Relaxed structures from a DFT study of Rh on Si's site at the Frank partial of vacancy type in Si (Fd-3m)

They can include metastable forms and reference structures, such as a clean host or a free molecule. Learned potentials proposed many of the starting structures, and made any amorphous part.

The defect in the dipole's cell (RhSi615, charge +1), relaxed in r2SCAN:
616
Lattice="21.269 -20.057 -2.2998 19.0102 20.057 1.6686 0 0 15.3992" pbc="T T T"
Si 34.034 -6.055 -0.573
Si 34.043 -3.661 -0.586
Si 29.621 -3.198 -0.551
Si 36.275 -2.794 -0.602
Si 31.856 -7.054 -0.543
Si 22.991 -13.386 -0.358
Si 23.023 -11.034 -0.366
Si 29.712 -10.602 -0.444
Si 25.253 -10.165 -0.395
Si 25.288 -7.806 -0.398
Si 20.741 -7.295 -0.363
Si 27.48 -6.808 -0.43
Si 20.737 -4.987 -0.363
Si 27.519 -4.434 -0.413
Si 16.357 -4.163 -0.356
Si 22.939 -4.213 -0.372
Si 18.43 -17.277 -0.322
Si 20.704 -16.524 -0.336
Si 20.734 -14.174 -0.335
Si 16.181 -13.319 -0.292
Si 16.198 -10.956 -0.29
Si 18.481 -10.339 -0.328
Si 18.501 -8.019 -0.34
Si 14.026 -6.873 -0.296
Si 14.049 -4.539 -0.336
Si 22.801 -1.929 -0.343
Si 24.917 -1.099 -0.29
Si 11.763 -9.707 -0.191
Si 11.736 -7.319 -0.162
Si 24.921 1.17 -0.214
Si 7.359 -6.05 -0.082
Si 27.207 1.397 -0.056
Si 7.393 -3.632 -0.04
Si 9.665 -2.884 -0.047
Si 2.811 -0.38 0.05
Si 0.56 0.393 0.031
Si 7.315 0.439 0.135
Si 9.555 -0.348 0.245
Si 30.744 0.352 1.15
Si 32.917 -2.878 1.342
Si 13.205 -1.364 1.262
Si 32.975 -0.438 1.257
Si 39.696 -0.38 1.323
Si 37.45 0.395 1.312
Si 30.725 -6.346 1.398
Si 30.752 -3.926 1.372
Si 15.485 -1.137 1.409
Si 30.612 2.911 1.392
Si 32.881 3.658 1.387
Si 32.917 6.079 1.42
Si 26.364 -13.262 1.539
Si 26.393 -10.886 1.526
Si 28.574 -9.89 1.489
Si 28.613 -7.503 1.484
Si 24.125 -7.141 1.533
Si 24.128 -4.813 1.543
Si 26.317 -3.863 1.523
Si 19.637 -1.919 1.534
Si 15.479 1.128 1.499
Si 28.555 7.368 1.496
Si 28.524 9.754 1.524
Si 21.851 -17.288 1.589
Si 24.112 -16.492 1.576
Si 17.312 -14.124 1.625
Si 24.134 -14.129 1.565
Si 19.59 -13.423 1.596
Si 19.62 -11.084 1.593
Si 21.874 -10.318 1.564
Si 15.11 -10.091 1.642
Si 21.897 -7.985 1.559
Si 15.111 -7.746 1.625
Si 17.401 -7.239 1.587
Si 17.426 -4.941 1.572
Si 19.646 -4.225 1.563
Si 12.976 -3.649 1.588
Si 21.784 -1.148 1.579
Si 21.758 1.154 1.632
Si 17.596 1.948 1.559
Si 23.951 4.195 1.634
Si 26.25 4.583 1.628
Si 26.268 6.918 1.602
Si 21.784 8.045 1.641
Si 21.798 10.364 1.646
Si 24.077 10.992 1.613
Si 24.093 13.352 1.626
Si 12.836 -10.639 1.717
Si 26.095 -1.568 1.653
Si 23.906 1.921 1.708
Si 17.364 4.222 1.665
Si 12.778 4.415 1.734
Si 19.558 5.005 1.651
Si 19.548 7.313 1.665
Si 14.991 7.803 1.711
Si 15.021 10.163 1.719
Si 17.247 11.042 1.687
Si 17.276 13.395 1.69
Si 19.531 14.189 1.667
Si 19.558 16.539 1.678
Si 21.832 17.294 1.667
Si 8.417 -6.989 1.827
Si 10.663 -6.363 1.788
Si 10.67 -3.944 1.835
Si 12.802 6.794 1.753
Si 10.561 10.596 1.773
Si 3.973 -3.547 1.917
Si 6.247 -2.801 1.903
Si 10.696 3.142 1.931
Si 6.227 3.658 1.938
Si 6.237 6.051 1.912
Si 8.416 7.051 1.879
Si 6.193 -0.388 2.034
Si 27.712 0.135 1.968
Si 3.95 0.406 1.989
Si 3.989 2.799 1.95
Si 10.585 0.677 2.227
Si 29.695 -0.687 3.007
Si 12.641 -0.11 3.13
Si 36.311 -0.397 3.228
Si 34.079 0.405 3.198
Si 31.866 -7.069 3.317
Si 34.037 -6.055 3.279
Si 34.05 -3.66 3.266
Si 29.585 -3.157 3.268
Si 36.279 -2.792 3.25
Si 34.021 2.82 3.297
Si 36.291 3.569 3.279
Si 29.714 -10.607 3.405
Si 27.475 -6.805 3.416
Si 27.506 -4.427 3.428
Si 16.475 -1.899 3.358
Si 14.274 1.586 3.429
Si 29.62 3.987 3.35
Si 29.624 6.407 3.396
Si 31.867 7.029 3.36
Si 18.421 -17.279 3.533
Si 20.699 -16.527 3.517
Si 20.731 -14.177 3.518
Si 22.989 -13.388 3.494
Si 23.022 -11.036 3.485
Si 18.477 -10.342 3.523
Si 25.252 -10.167 3.455
Si 18.497 -8.023 3.51
Si 25.286 -7.808 3.452
Si 20.737 -7.3 3.487
Si 20.733 -4.993 3.486
Si 14.043 -4.543 3.515
Si 16.35 -4.168 3.496
Si 22.934 -4.217 3.474
Si 22.767 -1.937 3.517
Si 18.621 -1.136 3.452
Si 18.578 1.165 3.502
Si 20.721 1.939 3.548
Si 25.172 7.791 3.527
Si 25.171 10.133 3.526
Si 27.446 10.681 3.465
Si 16.178 -13.322 3.558
Si 16.195 -10.959 3.56
Si 14.023 -6.878 3.555
Si 24.874 -1.107 3.566
Si 27.317 3.698 3.559
Si 13.981 3.864 3.632
Si 20.654 4.244 3.569
Si 16.166 4.815 3.602
Si 22.866 4.969 3.556
Si 16.161 7.143 3.626
Si 22.887 7.268 3.56
Si 18.384 7.995 3.597
Si 18.4 10.329 3.606
Si 20.652 11.104 3.577
Si 13.906 13.258 3.648
Si 20.678 13.443 3.586
Si 16.132 14.134 3.621
Si 22.955 14.148 3.56
Si 16.151 16.497 3.621
Si 18.408 17.3 3.608
Si 11.76 -9.71 3.66
Si 11.733 -7.321 3.688
Si 24.859 1.158 3.673
Si 11.665 7.489 3.691
Si 11.7 9.879 3.692
Si 13.879 10.881 3.651
Si 7.36 -6.051 3.77
Si 7.395 -3.633 3.811
Si 9.666 -2.885 3.803
Si 27.133 1.403 3.838
Si 9.559 6.318 3.801
Si 2.808 -0.38 3.906
Si 0.554 0.392 3.892
Si 7.366 2.874 3.865
Si 9.549 3.888 3.85
Si 7.317 0.438 3.982
Si 9.557 -0.349 4.092
Si 30.714 0.37 4.98
Si 13.205 -1.362 5.113
Si 32.944 -0.433 5.087
Si 30.717 -6.326 5.236
Si 30.73 -3.895 5.199
Si 32.904 -2.871 5.183
Si 39.677 -0.38 5.183
Si 37.419 0.393 5.176
Si 30.604 2.915 5.238
Si 32.875 3.657 5.236
Si 28.576 -9.891 5.334
Si 28.615 -7.504 5.325
Si 15.485 -1.138 5.268
Si 32.913 6.077 5.27
Si 28.55 7.362 5.343
Si 21.852 -17.288 5.438
Si 24.113 -16.492 5.425
Si 24.135 -14.129 5.415
Si 19.582 -13.429 5.448
Si 26.365 -13.262 5.389
Si 19.614 -11.089 5.444
Si 26.394 -10.886 5.374
Si 21.87 -10.322 5.415
Si 21.892 -7.989 5.409
Si 17.396 -7.244 5.438
Si 24.119 -7.145 5.382
Si 17.422 -4.946 5.423
Si 24.12 -4.818 5.391
Si 19.641 -4.229 5.413
Si 26.307 -3.867 5.37
Si 12.975 -3.649 5.439
Si 19.622 -1.923 5.39
Si 21.764 -1.149 5.44
Si 15.475 1.127 5.367
Si 17.589 1.947 5.44
Si 26.257 6.934 5.446
Si 28.522 9.749 5.373
Si 17.301 -14.131 5.478
Si 15.104 -10.097 5.493
Si 15.106 -7.751 5.476
Si 26.059 -1.576 5.501
Si 21.707 1.153 5.493
Si 17.361 4.223 5.515
Si 23.935 4.202 5.483
Si 26.232 4.606 5.465
Si 19.555 5.006 5.497
Si 19.547 7.313 5.515
Si 21.782 8.047 5.489
Si 21.797 10.365 5.494
Si 17.247 11.042 5.538
Si 24.077 10.991 5.46
Si 17.275 13.395 5.543
Si 24.093 13.351 5.475
Si 19.53 14.189 5.518
Si 19.556 16.539 5.531
Si 21.83 17.294 5.519
Si 12.831 -10.647 5.568
Si 10.662 -6.367 5.639
Si 23.84 1.931 5.569
Si 12.778 4.416 5.584
Si 12.801 6.797 5.604
Si 14.991 7.803 5.561
Si 15.02 10.164 5.57
Si 10.566 10.586 5.629
Si 8.417 -6.995 5.679
Si 10.669 -3.946 5.686
Si 8.418 7.047 5.729
Si 3.974 -3.548 5.766
Si 6.248 -2.801 5.753
Si 27.667 0.128 5.814
Si 3.955 0.406 5.838
Si 3.99 2.799 5.8
Si 10.696 3.143 5.782
Si 6.228 3.657 5.788
Si 6.237 6.05 5.761
Si 6.197 -0.388 5.883
Si 10.579 0.676 6.074
Si 29.653 -0.677 6.833
Si 12.63 -0.114 6.981
Si 34.025 -6.046 7.131
Si 34.025 -3.651 7.119
Si 29.576 -3.143 7.111
Si 36.26 -2.791 7.104
Si 36.257 -0.396 7.093
Si 33.993 0.397 7.069
Si 36.276 3.561 7.132
Si 31.843 -7.035 7.174
Si 16.479 -1.899 7.216
Si 33.998 2.814 7.153
Si 29.6 3.982 7.197
Si 29.613 6.4 7.247
Si 31.858 7.021 7.21
Si 22.99 -13.388 7.342
Si 23.022 -11.036 7.335
Si 29.712 -10.6 7.256
Si 25.252 -10.167 7.304
Si 25.286 -7.808 7.298
Si 20.732 -7.304 7.338
Si 27.479 -6.815 7.257
Si 20.728 -4.997 7.337
Si 27.514 -4.441 7.261
Si 16.351 -4.168 7.349
Si 22.928 -4.223 7.323
Si 18.625 -1.134 7.315
Si 14.254 1.585 7.282
Si 27.445 10.671 7.318
Si 18.422 -17.28 7.379
Si 20.699 -16.527 7.365
Si 20.731 -14.176 7.366
Si 16.162 -13.333 7.411
Si 16.186 -10.97 7.411
Si 18.47 -10.348 7.374
Si 18.491 -8.029 7.361
Si 14.019 -6.882 7.406
Si 14.043 -4.545 7.366
Si 22.752 -1.944 7.374
Si 24.854 -1.112 7.416
Si 18.6 1.166 7.377
Si 20.75 1.94 7.442
Si 27.288 3.739 7.397
Si 20.642 4.244 7.418
Si 22.845 4.977 7.4
Si 22.88 7.273 7.411
Si 25.163 7.795 7.376
Si 18.385 7.996 7.448
Si 25.167 10.135 7.377
Si 20.653 11.103 7.427
Si 20.679 13.441 7.436
Si 22.957 14.147 7.41
Si 11.754 -9.72 7.511
Si 11.73 -7.328 7.54
Si 24.781 1.158 7.532
Si 13.981 3.866 7.482
Si 16.169 4.817 7.454
Si 16.161 7.144 7.476
Si 11.665 7.49 7.546
Si 18.401 10.329 7.456
Si 13.878 10.883 7.504
Si 13.903 13.261 7.503
Si 16.129 14.136 7.474
Si 16.145 16.5 7.477
Si 18.403 17.3 7.462
Si 7.36 -6.05 7.618
Si 27.044 1.458 7.604
Si 11.699 9.882 7.552
Si 7.394 -3.633 7.66
Si 9.665 -2.885 7.653
Si 0.56 0.392 7.737
Si 7.366 2.874 7.715
Si 9.55 3.889 7.701
Si 9.559 6.319 7.653
Si 2.813 -0.381 7.752
Si 7.317 0.439 7.832
Si 9.556 -0.349 7.942
Si 30.55 0.378 8.881
Si 32.877 -2.874 9.048
Si 13.198 -1.364 8.964
Si 32.835 -0.444 8.977
Si 39.684 -0.38 9.021
Si 37.429 0.393 9.009
Si 30.694 -6.291 9.105
Si 30.681 -3.838 9.087
Si 15.477 -1.137 9.118
Si 30.563 2.89 9.088
Si 32.846 3.642 9.09
Si 32.893 6.059 9.122
Si 26.366 -13.26 9.238
Si 26.393 -10.884 9.224
Si 28.574 -9.885 9.186
Si 28.608 -7.494 9.181
Si 24.121 -7.149 9.231
Si 24.123 -4.823 9.235
Si 26.32 -3.913 9.206
Si 15.461 1.128 9.215
Si 28.54 7.337 9.202
Si 28.519 9.734 9.228
Si 21.853 -17.288 9.285
Si 24.114 -16.492 9.274
Si 17.306 -14.128 9.324
Si 24.136 -14.129 9.264
Si 19.585 -13.427 9.295
Si 19.617 -11.087 9.292
Si 21.871 -10.321 9.264
Si 15.084 -10.12 9.343
Si 21.895 -7.988 9.257
Si 15.095 -7.767 9.326
Si 17.39 -7.251 9.289
Si 17.424 -4.95 9.275
Si 19.646 -4.226 9.267
Si 12.973 -3.651 9.288
Si 19.636 -1.918 9.252
Si 26.122 -1.627 9.286
Si 21.78 -1.138 9.303
Si 17.572 1.949 9.289
Si 23.91 4.195 9.317
Si 26.196 4.619 9.313
Si 26.244 6.943 9.3
Si 21.781 8.048 9.343
Si 21.797 10.366 9.346
Si 24.077 10.991 9.312
Si 24.093 13.35 9.326
Si 12.802 -10.686 9.417
Si 21.789 1.162 9.383
Si 17.363 4.226 9.368
Si 12.779 4.414 9.434
Si 19.559 5.008 9.354
Si 19.546 7.315 9.367
Si 14.992 7.803 9.411
Si 15.022 10.163 9.42
Si 17.248 11.041 9.388
Si 17.277 13.394 9.392
Si 19.532 14.188 9.368
Si 19.559 16.538 9.38
Si 21.833 17.293 9.368
Si 8.416 -6.993 9.527
Si 10.661 -6.366 9.488
Si 10.668 -3.947 9.535
Si 23.95 1.925 9.518
Si 12.803 6.793 9.454
Si 10.556 10.608 9.483
Si 3.975 -3.548 9.616
Si 6.248 -2.801 9.602
Si 27.562 0.216 9.562
Si 3.991 2.799 9.649
Si 10.696 3.142 9.632
Si 6.228 3.658 9.637
Si 6.238 6.052 9.611
Si 8.417 7.052 9.579
Si 6.197 -0.388 9.732
Si 3.956 0.407 9.687
Si 10.577 0.677 9.925
Si 12.626 -0.115 10.832
Si 36.268 -2.792 10.946
Si 29.497 -0.507 10.928
Si 36.278 -0.398 10.917
Si 34.027 0.401 10.889
Si 31.853 -7.053 11.006
Si 34.03 -6.052 10.975
Si 34.036 -3.657 10.962
Si 29.507 -3.072 11.018
Si 34.003 2.816 10.996
Si 36.279 3.564 10.977
Si 29.712 -10.601 11.104
Si 27.474 -6.809 11.117
Si 27.489 -4.432 11.138
Si 16.473 -1.9 11.063
Si 14.25 1.584 11.135
Si 29.475 3.794 11.068
Si 29.54 6.301 11.108
Si 31.803 6.96 11.061
Si 18.424 -17.279 11.225
Si 20.701 -16.526 11.212
Si 20.732 -14.176 11.215
Si 22.99 -13.388 11.192
Si 23.022 -11.037 11.184
Si 18.483 -10.331 11.221
Si 25.252 -10.167 11.154
Si 18.511 -8.007 11.208
Si 25.284 -7.809 11.151
Si 20.756 -7.27 11.185
Si 20.772 -4.953 11.183
Si 14.042 -4.546 11.214
Si 16.35 -4.169 11.197
Si 22.983 -4.153 11.172
Si 22.891 -1.848 11.202
Si 18.616 -1.135 11.161
Si 25.029 -0.983 11.237
Si 18.583 1.165 11.216
Si 27.088 3.601 11.249
Si 25.164 7.795 11.236
Si 25.168 10.135 11.231
Si 27.444 10.675 11.164
Si 16.176 -13.32 11.255
Si 16.198 -10.955 11.259
Si 14.02 -6.881 11.254
Si 25.343 1.317 11.329
Si 20.73 1.939 11.272
Si 13.98 3.865 11.334
Si 20.656 4.245 11.273
Si 16.168 4.818 11.305
Si 22.867 4.974 11.26
Si 16.16 7.145 11.327
Si 22.881 7.271 11.264
Si 18.385 7.996 11.299
Si 18.401 10.329 11.306
Si 20.653 11.103 11.278
Si 13.903 13.261 11.347
Si 20.68 13.442 11.286
Si 16.129 14.135 11.32
Si 22.957 14.146 11.261
Si 16.146 16.499 11.32
Si 18.404 17.3 11.308
Si 11.756 -9.719 11.357
Si 11.73 -7.328 11.387
Si 11.665 7.489 11.391
Si 11.699 9.881 11.392
Si 13.878 10.884 11.35
Si 7.36 -6.05 11.468
Si 7.394 -3.633 11.51
Si 9.665 -2.885 11.503
Rh 27.721 1.336 11.523
Si 9.559 6.32 11.502
Si 2.812 -0.38 11.6
Si 0.56 0.392 11.581
Si 7.365 2.874 11.565
Si 9.549 3.889 11.55
Si 7.316 0.439 11.683
Si 9.554 -0.349 11.793
Si 13.195 -1.365 12.814
Si 32.98 -0.446 12.822
Si 30.759 0.388 12.809
Si 37.432 0.393 12.849
Si 30.713 -6.321 12.93
Si 30.718 -3.887 12.893
Si 32.903 -2.879 12.888
Si 39.686 -0.379 12.866
Si 32.871 3.656 12.939
Si 28.575 -9.887 13.035
Si 28.612 -7.498 13.031
Si 15.475 -1.138 12.967
Si 30.597 2.898 12.978
Si 32.908 6.072 12.97
Si 28.542 7.347 13.045
Si 21.853 -17.288 13.135
Si 24.114 -16.491 13.124
Si 24.136 -14.129 13.114
Si 19.587 -13.424 13.143
Si 26.366 -13.261 13.088
Si 19.618 -11.085 13.141
Si 26.394 -10.885 13.075
Si 21.872 -10.32 13.112
Si 21.895 -7.988 13.107
Si 17.406 -7.234 13.136
Si 24.119 -7.151 13.083
Si 17.436 -4.936 13.119
Si 24.118 -4.826 13.097
Si 19.659 -4.216 13.108
Si 26.302 -3.9 13.087
Si 12.973 -3.652 13.138
Si 19.663 -1.911 13.078
Si 21.816 -1.139 13.119
Si 15.461 1.127 13.065
Si 21.851 1.161 13.148
Si 17.573 1.949 13.134
Si 28.519 9.74 13.069
Si 17.309 -14.124 13.172
Si 15.112 -10.088 13.191
Si 15.115 -7.743 13.173
Si 26.123 -1.61 13.186
Si 24.032 1.916 13.18
Si 17.366 4.226 13.217
Si 23.924 4.194 13.194
Si 26.208 4.604 13.197
Si 19.562 5.008 13.202
Si 26.253 6.932 13.155
Si 19.547 7.315 13.218
Si 21.783 8.047 13.195
Si 21.798 10.365 13.197
Si 17.247 11.042 13.237
Si 24.078 10.99 13.165
Si 17.276 13.395 13.24
Si 24.093 13.35 13.177
Si 19.531 14.189 13.217
Si 19.558 16.539 13.228
Si 21.832 17.294 13.216
Si 12.839 -10.638 13.266
Si 10.661 -6.367 13.337
Si 12.777 4.417 13.284
Si 12.801 6.795 13.302
Si 14.991 7.804 13.261
Si 15.02 10.165 13.268
Si 10.56 10.597 13.323
Si 8.416 -6.994 13.376
Si 10.668 -3.947 13.385
Si 8.417 7.051 13.428
Si 3.974 -3.547 13.465
Si 6.247 -2.801 13.452
Si 27.797 0.007 13.526
Si 3.955 0.407 13.536
Si 3.99 2.8 13.499
Si 10.695 3.143 13.482
Si 6.228 3.658 13.487
Si 6.237 6.052 13.461
Si 6.196 -0.388 13.583
Si 10.575 0.678 13.775
Si 29.727 -0.76 14.642
Si 12.625 -0.115 14.682
Si 36.317 -0.401 14.777
Si 34.085 0.403 14.756
Si 34.02 2.818 14.847
Si 36.291 3.568 14.827
Si 16.489 -1.895 14.904
Si 29.619 4.001 14.915
Si 31.869 7.031 14.91
Si 18.639 -1.133 14.994
Si 18.632 1.168 15.037
Si 14.248 1.584 14.982
Si 29.625 6.414 14.951
Si 27.445 10.674 15.013
Si 20.792 1.937 15.073
Si 27.317 3.701 15.097
Si 20.653 4.24 15.122
Si 22.858 4.968 15.12
Si 22.887 7.267 15.112
Si 25.17 7.787 15.089
Si 18.384 7.997 15.148
Si 25.17 10.13 15.081
Si 20.653 11.104 15.128
Si 20.679 13.442 15.136
Si 22.956 14.148 15.11
Si 13.981 3.866 15.182
Si 16.168 4.818 15.152
Si 16.16 7.146 15.176
Si 11.665 7.489 15.241
Si 11.699 9.881 15.241
Si 18.4 10.33 15.156
Si 13.878 10.883 15.2
Si 13.904 13.26 15.196
Si 16.13 14.135 15.169
Si 16.149 16.499 15.168
Si 18.406 17.3 15.156
Si 7.365 2.874 15.415
Si 9.548 3.889 15.401
Si 9.558 6.32 15.351
